Crystal & System & Functional & Remark & Result \\
\hline
amorphous InGaZnO$_4$ with an amorphous HfO$_2$ overlayer & interstitial O (charge -2; 1.1 Å into the amorphous InGaZnO4 from the interface; nearest its centre are O at 0.0 Å, Zn at 2.0 Å and Hf at 2.1 Å) in a stack & PBEsol on HSE06 geometries & atoms' shifts narrowly missed their lab check; one small model of the interface; includes a wider rearrangement of the stack; atoms move off their sites & initial-state O 1s binding-energy shift caused by the defect (one atom 3.3 Å from the defect's centre, the higher in value of 2 sorts there) 0.06 eV; initial-state O 1s binding-energy shift caused by the defect (one atom 3.4 Å from the defect's centre) -0.23 eV; initial-state Zn 2p binding-energy shift caused by the defect (mean over 2 atoms 3.5 Å from the defect's centre) -0.33 eV \\
gaseous Pd(PMe3) & name: (trimethylphosphine)palladium & G0W0@ωB97X-D3(BJ)//ωB97X-D3(BJ) & not checked against measurements & binding energy of occupied level 7 (counted from the highest, with levels of like energy grouped) 14.0 eV; binding energy of occupied level 8 (counted from the highest, with levels of like energy grouped) 14.8 eV; binding energy of occupied level 9 (counted from the highest, with levels of like energy grouped) 15.2 eV; binding energy of occupied level 10 (counted from the highest, with levels of like energy grouped) 17.7 eV; binding energy of occupied level 11 (counted from the highest, with levels of like energy grouped) 22.3 eV; binding energy of occupied level 12 (counted from the highest, with levels of like energy grouped) 24.1 eV \\
a regular Si-Si bond with added O near the interface of SiO2 on Si0.75Ge0.25(001) strained to Si & 1.6 Å into the Si0.75Ge0.25 from interface 1 & HISS & one site in one model; not checked against measurements & binding energy (positive if bound) relative to a free O atom (charge 0 before and after) 7.16 eV; binding energy (positive if bound) relative to a free O atom (Fermi level at the VBM of Si0.75Ge0.25) 7.16 eV; binding energy (positive if bound) relative to a free O atom (Fermi level at mid-gap of Si0.75Ge0.25) 7.16 eV; binding energy (positive if bound) relative to a free O atom (Fermi level at the CBM of Si0.75Ge0.25) 7.16 eV \\
β-Si$_3$N$_4$(0001) with F and NH coverages of 6.0 and 6.0 nm⁻² & recoil ejection of SiF from the surface, kick along the outward normal to the group SiF as a whole, which has 3 Si-N bonds to the surface and whose Si lies 1.28 Å below the highest atom, 1.50 nm² cell at 0 K, one trajectory after a recoil of 21.86 eV, the departing fragment being the kicked atoms with any ligands that hung on them, less any that have broken away & r²SCAN molecular dynamics & - & kinetic energy of the departing fragment along the normal (at 76.17 fs) 0.36 eV; kinetic energy of the departing fragment along the normal (at 119.61 fs) 0.24 eV \\
2H-AlN & Ge$_{\mathrm{Al}}$–Si$_{\mathrm{Al}}$, charge +1, spin 1/2, about Cs symmetry, nucleus: N with 1 Si at 1.72 Å, 2 Al at 1.89 Å and 1 Ge at 2.24 Å, 2.24 Å from the atom with the most spin & DD-PBE0 on HSE06 geometries & this charge is never the stable one & isotropic ¹⁴N hyperfine coupling a 97.4 MHz; axial ¹⁴N hyperfine coupling b (A∥ = a + 2b) 10.3 MHz; quadrupole coupling eQVzz/h of ¹⁴N -0.79 MHz; net spin on the atom (in its Voronoi cell) 0.228 electrons \\
MoOF$_4$* + H* → MoOF$_3$* + HF* on Mo(110) (10.7 H/nm² precoverage) & 1.12 nm² cell & RPBE//rev-vdW-DF2 & the barrier may be too high, as the path starts above the reactants' lowest state; the clean surface's value is doubtful; the barrier may be too low, as DFT didn't follow the whole path & energy of the transition state less that on the clean surface, both relative to the gas 0.96 eV \\
amorphous phase of In-Ga-Zn-O with 1:3:6 cation stoichiometry & Ga atom (bonded to 4 O; 3.42 Å from the defect) at an O vacancy (charge +2; the missing O was bonded to 1 Ga and 3 Zn; nearest metals Ga at 2.0 Å, Zn at 2.1 Å, Zn at 2.7 Å, Zn at 2.8 Å and Ga at 3.4 Å) & HSE06 on r²SCAN geometries & such values missed their lab check; a learned potential made the glass & quadrupole coupling C_Q of ⁷¹Ga -12.9 MHz \\
amorphous phase of In-Ga-Zn-O with 5:1:6 cation stoichiometry & In atom (bonded to 6 O at 2.13 to 2.24 Å), defect-free, quenched sample 6 & r²SCAN & such values missed their lab check, which had only other elements; a learned potential made the glass & quadrupole coupling C_Q of ¹¹⁵In 137 MHz; field-gradient asymmetry η 0.14 \\
amorphous Ga-Zn-O with Ga:Zn = 1:2 & O atom (bonded to 4 Zn; 3.19 Å from the defect) at interstitial H (charge -1; as a hydroxyl; nearest metals Ga at 2.4 Å, Zn at 2.5 Å, Zn at 2.5 Å, Zn at 2.7 Å and Zn at 2.7 Å) & r²SCAN & such values missed their lab check; a learned potential made the glass; metals trap two of the electrons, and in HSE06 such forms are almost never as stable as charge +1; includes a lasting rearrangement of the glass & quadrupole coupling C_Q of ¹⁷O 3.23 MHz; field-gradient asymmetry η 0.62 \\
amorphous SiOₓ with x = 1.5 (modelled as Si44O66) & reaction Si-O + HCl → Si-Cl + H-O of one molecule with one Si-O bond, at one 1.66 Å bond picked for a low transition state, with the attacked Si bonded to 2 O and 2 Si, and the leaving O to 2 Si at an angle of 145° to the bond & PBE0-D3(BJ) on r²SCAN+rVV10 geometries & not checked against measurements; the glass is a bond-switching model & energy of the molecule beside the bond before it reacts (relative to the free gas and the empty glass) -0.39 eV \\
an O vacancy near the interface of SiO2 on Si(001) (model 3) & 0.1 Å into the amorphous SiO2 from interface 1, total charge +1, reaction: Si-H-Si → Si-Si + H on a nearby anion & HISS & one path at one site in one model; not checked against measurements & reaction energy (final less initial state) 0.78 eV \\
antipolar orthorhombic (Pbca) Hf0.5Zr0.5O2 with uncompensated vacancies on 1.56% of the O sites & clamped to the polar phase's (001) plane at 0% biaxial strain, in its own lowest orientation, one quasi-random Hf16Zr16O63 cell & PBEsol & not checked against measurements & shortest edge of the pseudocubic cell 5.008 Å; middle edge of the pseudocubic cell 5.034 Å; longest edge of the pseudocubic cell 5.241 Å \\
gaseous SbCl2(OiPr)⁺ & doublet, cation of: dichloro(isopropoxo)antimony & ωB97X-D3(BJ) & the ion is at best metastable & Hirshfeld charge on the Sb atom 0.70 e; least positive Hirshfeld charge on one Cl atom -0.07 e; most positive Hirshfeld charge on one Cl atom -0.06 e; Hirshfeld charge on the isopropoxo ligand 0.43 e; Hirshfeld spin population on the Sb atom 0.01; lowest Hirshfeld spin population on one Cl atom 0.00 \\
hydroxylated α-Al$_2$O$_3$(0001) surface with 15.3 bridging OH groups per nm² & band of the skeletal bend at C bonded to three C (2 modes per cell) at the reacting site after the step O-H* + Hf(MeCp)2Me(OMe) → O-Hf(MeCp)2(OMe)* + CH4, 1.4 nm² cell & r²SCAN+rVV10 & the product may have lower forms & share of the named motion in the band 26 % \\
aminated m-HfO$_2$(001) with 3.8 bridging NH$_2$/nm² and 3.8 bridging OH/nm² & Cl atom (bonded to Hf, and to Hf of the surface; accepting an H bond from N; one of 2 alike) of intact adsorbed HfCl4, coverage 0.95 per nm² & r²SCAN ΔSCF on r²SCAN+rVV10 geometries & not checked against measurements; the surface is metastable, as it has a lower form & core-level Cl 2p3/2 binding-energy shift (relative to Cl bonded to Hf in gaseous HfCl4) -3.00 eV; initial-state part of the Cl 2p3/2 shift (relative to Cl bonded to Hf in gaseous HfCl4) -1.69 eV; final-state (screening) part of the Cl 2p3/2 shift (relative to Cl bonded to Hf in gaseous HfCl4) -1.31 eV \\
α-cristobalite SiO$_2$(101) slab terminated by 4.9 single Si–OH groups per nm² of surface & etch step (*O)3Si(CH3) + H2O(g) → (*O)2Si(CH3)(OH) + *OH (H2O breaking the Si-O back bond), 1.63 nm² cell & RPBE//r²SCAN+rVV10 & r2SCAN+rVV10 missed its lab check on barriers & activation barrier (from the adsorbed state) 2.27 eV \\